LaCo2Ga5 (010) [#71], d_slab = 10.2 Å
functional: DFT-r2SCAN
surface energy per unit area: 1.37 J/m²

RbK2Bi [#225], Sr_Rb, sublattice concentration 1/8
functional: PBEsol+D3
remark: doubtful
net spin magnetization integrated over the cell: 0.000 μB
largest single-site spin moment (m_max): 0.000 μB

VW (100) [#65], d_slab = 10.7 Å
functional: DFT-PBEsol
average nearest-neighbour interatomic distance: 2.575 Å
z_max − z_min of the slab's atomic positions: 8.976 Å
shortest interatomic distance d_min: 2.541 Å

rock-salt hafnium nitride [#225], Au_Hf, sublattice concentration 1/27
functional: DFT-PBEsol
DOS within ~0.4 eV of EF: 0.266 states/eV per atom

Ga3Al3PAs5 [#1], v_Ga (q = 0) (site 2 of 3), pure-element reservoirs, 24-atom supercell
functional: SCAN+rVV10
remark: doubtful: it includes the strain energy of another functional's geometry
defect formation energy: 3.52 eV

Ba3Au (110) [#63], d_slab = 12.6 Å
functional: DFT-r2SCAN
DOS within ~0.2 eV of EF: 1.243 states/eV per atom

AgAlGeSe4 [#82], v_Ge (q = 0), 35-atom supercell
functional: GW (G0W0 from r2SCAN)
calculated largest eigenvalue gap in the neighborhood of the Fermi level: 2.409 eV
calculated occupied-unoccupied gap: 2.409 eV
experiment: undoped AgAlGeSe4 (phase not stated): band gap 2.02 eV

CsTaAs2O8 [#12]
functional: r2SCAN+rVV10
remark: doubtful
hole eff. mass (directional harmonic avg.): 2.269 mₑ

orthorhombic indium tungstate (100), d_slab = 13.5 Å
functional: PET-MAD-S 1.6 (machine-learned potential)
surface energy per unit area: 0.38 J/m²

LaAgOSe [#129]
functional: r2SCAN+D4
calculated minimum vertical band gap: 1.703 eV

potassium chromium disulfide (10-10) [#164], d_slab = 12.4 Å
functional: r2SCAN+SOC
remark: doubtful: it includes the strain energy of another functional's geometry
surface energy per unit area: 0.49 J/m²

SrIrGe2 [#15], Ca_Sr, sublattice concentration 1/8
functional: DFT-PBEsol
DOS within ~0.4 eV of EF: 0.471 states/eV per atom

V2Se3 [#8], Ti_V (site 2 of 3), sublattice concentration 1/12
functional: vdW-DF2
remark: doubtful: the moment doesn't fit the electron count, so bands are partly filled on this k-mesh
calculated occupied-unoccupied gap: 0.000 eV

In2BPAs2 [Imm2]
functional: MN15-L
DOS within ~0.4 eV of EF: 0.045 states/eV per atom

LiPtPd2 [Cmmm]
functional: DFT-HSE06
DOS within ~0.4 eV of EF: 0.555 states/eV per atom

TiV2C2 (11-20) [#166], d_slab = 5.9 Å
functional: DFT-PBEsol
DOS within ~0.2 eV of EF: 0.609 states/eV per atom